Computed values

* In2Bi in Immm, no. 71: r2SCAN+rVV10 calculated band gap including spin-orbit coupling 0.00 eV